- MoAlB4 (#191): PBEsol (remark: without LO-TO splitting) highest phonon wavenumber at q = 0 (without LO–TO splitting) 907 cm-1
- LaCu2Al (#166): vdW-DF2 Debye temperature derived from elastic moduli 264.7 K
- Li3Ag2HgAt6 (#157): PET-MAD-S 1.6 (machine-learned potential) lowest zone-centre optic mode frequency (negative when imaginary) 14.29 cm-1
- La2AgCuSi2 (P-6m2): PET-OMat-S (machine-learned potential) volume 23 Å³/atom
- Ti2NbAl3 (#65): r2SCAN electronic DOS in a window of about ±0.2 eV centered on the Fermi energy 0.615 states/eV per atom
- NaYIn2Cl6 (#146): HSE06 theoretical E_g (direct) 4.654 eV
- delafossite silver indium oxide (#166): PBEsol on HSE06 bands + SOC basal-plane hole mobility at 300 K 17.78 cm²/Vs, c-axis μ_p at 300 K 14.16 cm²/Vs, ⟨μ_h⟩ in the strained plane (300 K) 15.97 cm²/Vs, hole mobility μ_⊥ at 300 K (perpendicular to the strain plane) 17.78 cm²/Vs
- Y2AgGa (#38): HSE06 (remark: without LO-TO splitting) highest phonon wavenumber at q = 0 (without LO–TO splitting) 181 cm-1
- Ag3CuAl2 (#156): EAM (force field) lowest zone-centre optic mode frequency (negative when imaginary) 36.24 cm-1
- Ba2AgO2Br (#166): PBEsol+U volume 26 Å³/atom
- MoSi2-type Au2Al, under uniaxial strain of +1.6% in the [110] direction: EAM (force field) lowest zone-centre optic mode frequency (negative when imaginary) 90.67 cm-1
- Sc3C2 (#166): r2SCAN ΔE_f -0.7 eV atom⁻¹
- ZnTaN2 (#123): PET-OMat-S (machine-learned potential) (remark: without LO-TO splitting) highest phonon wavenumber at q = 0 (without LO–TO splitting) 495 cm-1
- Li2HgSiS3Se (#8): r2SCAN effective mass of electrons 0.24 mₑ
- Cs2BrClF2 (#107): LDA volume 26 Å³/atom
- PtRh2Al4 (#65): PBEsol volume 15 Å³/atom